r2SCAN run on Ga8SbAs7 (space group F-43m) finished: average linear CTE at 100 K = 3.2 ×10⁻⁶ K⁻¹, average linear CTE at 200 K = 6.0 ×10⁻⁶ K⁻¹, average linear CTE at 300 K = 6.7 ×10⁻⁶ K⁻¹, average linear CTE at 400 K = 7.0 ×10⁻⁶ K⁻¹, average linear CTE at 500 K = 7.2 ×10⁻⁶ K⁻¹, average linear CTE at 700 K = 7.3 ×10⁻⁶ K⁻¹
r2SCAN run on geikielite (TiMgO3) finished: average linear CTE at 100 K = 2.3 ×10⁻⁶ K⁻¹, average linear CTE at 200 K = 6.2 ×10⁻⁶ K⁻¹, average linear CTE at 300 K = 8.2 ×10⁻⁶ K⁻¹, average linear CTE at 400 K = 9.2 ×10⁻⁶ K⁻¹, average linear CTE at 500 K = 9.7 ×10⁻⁶ K⁻¹, average linear CTE at 700 K = 10.2 ×10⁻⁶ K⁻¹ [experimental value: linear thermal expansion coefficient 9.2 10⁻⁶/K (313 to 673 K, commercial dielectric ceramic grade)]
r2SCAN run on GeV4S8 (space group F-43m) finished: average linear CTE at 100 K = 5.4 ×10⁻⁶ K⁻¹, average linear CTE at 200 K = 9.8 ×10⁻⁶ K⁻¹, average linear CTE at 300 K = 11.3 ×10⁻⁶ K⁻¹, average linear CTE at 400 K = 11.9 ×10⁻⁶ K⁻¹, average linear CTE at 500 K = 12.2 ×10⁻⁶ K⁻¹, average linear CTE at 700 K = 12.5 ×10⁻⁶ K⁻¹
r2SCAN run on Cu3Mn (space group Pm-3m) finished: average linear CTE at 100 K = 10.7 ×10⁻⁶ K⁻¹, average linear CTE at 200 K = 14.8 ×10⁻⁶ K⁻¹, average linear CTE at 300 K = 15.8 ×10⁻⁶ K⁻¹, average linear CTE at 400 K = 16.2 ×10⁻⁶ K⁻¹, average linear CTE at 500 K = 16.4 ×10⁻⁶ K⁻¹, average linear CTE at 700 K = 16.5 ×10⁻⁶ K⁻¹